Calculated properties

[rev-vdW-DF2] hydroxylated m-ZrO2(-111), 4.5 bridging OH groups per nm², ordered monolayer of the silanetriol C4H12O3Si (O-H* + R-Si(OH)3 → O-Si(OH)2R* + H2O, R = butyl), packing density 2.25 molecules/nm², 1 per supercell (remark: the silanes aren't cross-linked; protons moved, so the layer isn't quite the equation's product; includes a rearrangement of the surface): number of gauche defects in the tails = 0 per cell, average number of molecule–surface bonds = 2 per molecule, Si–O adsorption bond length (Si of the molecule, O of the surface) = 1.64 Å, O–Zr adsorption bond length (O of the molecule, Zr of the surface) = 2.18 Å
[rev-vdW-DF2] bare (0001) surface of θ-TaN ending in an Ta layer, ordered monolayer of the phosphonic acid C8H19O3P (R-PO(OH)2 → RPO3H* + ½ H2, R = octyl), packing density 3.84 molecules/nm², 2 per supercell (remark: a head's P has sunk onto the metal, so it's no plain phosphonate; a packing that reacted further is lower, so the layer may not last; a proton has passed between the heads, so the equation gives their average form): number of gauche defects in the tails = 0 per cell, average number of molecule–surface bonds = 3 per molecule, average adsorbate–substrate bond length d(O–Ta) = 2.12 Å
[rev-vdW-DF2] bare Au(111), ordered monolayer of the carboxylic acid C12H24O2 (R-COOH → RCOO* + ½ H2, R = undecyl), 4.58 molecules per nm², 1 per cell (remark: without the herringbone reconstruction): number of gauche defects in the tails = 0 per cell, average number of molecule–surface bonds = 2 per molecule, average adsorbate–substrate bond length d(O–Au) = 2.24 Å
[rev-vdW-DF2] Cu(100) (clean surface), ordered monolayer of the amine C10H6F17N (R-NH2 → RNH2*, R = 1H,1H,2H,2H-perfluorodecyl), packing density 2.63 molecules/nm², 1 per supercell: number of gauche defects in the tails = 0 per cell, average number of molecule–surface bonds = 1 per molecule, N–Cu adsorption bond length (N of the molecule, Cu of the surface) = 2.11 Å
[rev-vdW-DF2] bare MgO(100), ordered monolayer of the thiol C12H26S (R-SH → RS* + H*, R = dodecyl, H* on a surface anion), 4.55 molecules per nm², 2 per cell (remark: protons moved, so the layer isn't quite the equation's product): number of gauche defects in the tails = 0 per cell, average number of molecule–surface bonds = 1.5 per molecule, average adsorbate–substrate bond length d(S–Mg) = 2.88 Å
[rev-vdW-DF2] Ta(110) (clean surface), ordered monolayer of the alcohol C10H5F17O (R-OH → RO* + ½ H2, R = 1H,1H,2H,2H-perfluorodecyl), packing density 2.61 molecules/nm², 1 per supercell: number of gauche defects in the tails = 0 per cell, average number of molecule–surface bonds = 3 per molecule, average adsorbate–substrate bond length d(O–Ta) = 2.23 Å
[rev-vdW-DF2] bare GaN(10-10), ordered monolayer of the carboxylic acid C12H24O3 (R-COOH → RCOO* + H*, R = 11-hydroxyundecyl, H* on a surface anion), 4.06 molecules per nm², 2 per cell: number of gauche defects in the tails = 0 per cell, average number of molecule–surface bonds = 1.5 per molecule, average adsorbate–substrate bond length d(O–Ga) = 1.96 Å
[rev-vdW-DF2] Ag(111) (clean surface), ordered monolayer of the phosphonic acid C11H25O4P (R-PO(OH)2 → RPO3H* + ½ H2, R = 11-hydroxyundecyl), packing density 3.97 molecules/nm², 2 per supercell: number of gauche defects in the tails = 0 per cell, average number of molecule–surface bonds = 3 per molecule, average adsorbate–substrate bond length d(O–Ag) = 2.38 Å
[rev-vdW-DF2] bare TiO2(110) in the rutile structure, ordered monolayer of the alcohol C10H5F17O (R-OH → RO* + H*, R = 1H,1H,2H,2H-perfluorodecyl, H* on a surface anion), packing density 2.09 molecules/nm², 2 per supercell (remark: sensitive to the slab's thickness): number of gauche defects in the tails = 0 per cell, average number of molecule–surface bonds = 1 per molecule, average adsorbate–substrate bond length d(O–Ti) = 1.80 Å
[rev-vdW-DF2] unpassivated tetragonal W2N(001) slab with the β-Mo2N structure, ordered monolayer of the phosphonic acid C18H39O3P (R-PO(OH)2 → RPO3H* + ½ H2, R = octadecyl), packing density 3.64 molecules/nm², 2 per supercell: number of gauche defects in the tails = 0 per cell, average number of molecule–surface bonds = 2.5 per molecule, average adsorbate–substrate bond length d(O–W) = 2.20 Å
[rev-vdW-DF2] bare TiC(100), ordered monolayer of the carboxylic acid C5H10O2 (R-COOH → RCOO* + ½ H2, R = butyl), 4.29 molecules per nm², 2 per cell: number of gauche defects in the tails = 0 per cell, average number of molecule–surface bonds = 2 per molecule, average adsorbate–substrate bond length d(O–Ti) = 2.06 Å